We ran r2SCAN meta-GGA on ScIr2O6 (P21/m) and found that its bulk modulus B is 202 GPa.
When Hf3FeN (Cmcm) is calculated with r2SCAN meta-GGA, the E_form is -0.87 eV atom⁻¹.
When BaCaZnP2 (Cmc21) is calculated with the study of doping limits (r²SCAN+rVV10, against HSE06's band edges), the n-type dopability limit below the conduction-band minimum (CBM) is -0.38 eV and the p-type dopability limit above the valence band edge is -0.33 eV.
We ran r2SCAN meta-GGA on Sr3Pt2Ga (Pnma) and found that its E_form is -0.80 eV atom⁻¹.